Crystal & Symmetry & System & Functional & Remark & ω_max(Γ) [cm^-1] \\
\hline
ScRhPtPd & Pmmm & - & PBEsol & without LO-TO splitting & 240 \\
HfSeH2 & Pmn21 & +2% [100] uniaxial strain & PET-OMAD-S (machine-learned potential) & without LO-TO splitting & 1360 \\
Cd2Hg2SSe3 & P3m1 & - & r2SCAN & without LO-TO splitting & 253 \\
CrIr5 intermetallic & Cmmm & - & HSE06 & without LO-TO splitting & 267 \\